DFT results

When CuInSeS [Cc] (at 300 K) is calculated with r²SCAN, the median free path (heat carriers) is 260 nm, the median speed (heat carriers) is 2.3 km/s and the median lifetime (heat carriers) is 110 ps.

We ran r²SCAN on SrZrSi3O9 [P-6c2] (at 300 K) and found that its median free path (heat carriers) is 21 nm, its median speed (heat carriers) is 3.1 km/s and its median lifetime (heat carriers) is 7.0 ps.

We ran r²SCAN+U on NiMnCr2O6 [R3] (at 300 K) and found that its median free path (heat carriers) is 120 nm, its median speed (heat carriers) is 4.4 km/s and its median lifetime (heat carriers) is 23 ps.

We ran r²SCAN on NaCl-type TbS (at 300 K) and found that its median free path (heat carriers) is 520 nm, its median speed (heat carriers) is 2.9 km/s and its median lifetime (heat carriers) is 170 ps.

We ran r²SCAN on Cu4SnP10 [R3m] (at 600 K) and found that its median free path (heat carriers) is 3.8 nm, its median speed (heat carriers) is 2.0 km/s and its median lifetime (heat carriers) is 2.2 ps.

When AgRu2(P2O7)2 [P-1] (at 600 K) is calculated with r²SCAN, the median free path (heat carriers) is 1.4 nm, the median speed (heat carriers) is 2.1 km/s and the median lifetime (heat carriers) is 0.66 ps.

We ran r²SCAN+rVV10 on InP2S6 [R3] (at 300 K) and found that its median free path (heat carriers) is 41 nm, its median speed (heat carriers) is 2.3 km/s and its median lifetime (heat carriers) is 16 ps.

When Ca4BiNTe [Cmcm] (at 300 K) is calculated with r²SCAN+rVV10, the median free path (heat carriers) is 51 nm, the median speed (heat carriers) is 2.2 km/s and the median lifetime (heat carriers) is 19 ps.

When Ga2Te3 [I41md] (at 300 K) is calculated with r²SCAN+rVV10, the median free path (heat carriers) is 36 nm, the median speed (heat carriers) is 1.4 km/s and the median lifetime (heat carriers) is 22 ps.

When GaAlO3 [R32] (at 300 K) is calculated with r²SCAN, the median free path (heat carriers) is 64 nm, the median speed (heat carriers) is 4.7 km/s and the median lifetime (heat carriers) is 13 ps.

When TiGeO4 [I-4m2] (at 600 K) is calculated with r²SCAN, the median free path (heat carriers) is 19 nm, the median speed (heat carriers) is 3.8 km/s and the median lifetime (heat carriers) is 4.0 ps.

We ran r²SCAN on BaBiO(AsO4) [P-1] (at 300 K) and found that its median free path (heat carriers) is 27 nm, its median speed (heat carriers) is 2.1 km/s and its median lifetime (heat carriers) is 12 ps.

We ran r²SCAN on CdSc2S4 [Fd-3m] (at 600 K) and found that its median free path (heat carriers) is 48 nm, its median speed (heat carriers) is 2.6 km/s and its median lifetime (heat carriers) is 15 ps.

We ran r²SCAN on Y4C7 [P21/c] (at 600 K) and found that its median free path (heat carriers) is 19 nm, its median speed (heat carriers) is 3.2 km/s and its median lifetime (heat carriers) is 6.1 ps.

We ran r²SCAN on B2 IrAl [Pm-3m] (at 600 K) and found that its median free path (heat carriers) is 32 nm, its median speed (heat carriers) is 2.0 km/s and its median lifetime (heat carriers) is 12 ps.

We ran r²SCAN+rVV10 on CoV2S6 [C2/m] (at 600 K) and found that its median free path (heat carriers) is 30 nm, its median speed (heat carriers) is 3.3 km/s and its median lifetime (heat carriers) is 7.9 ps.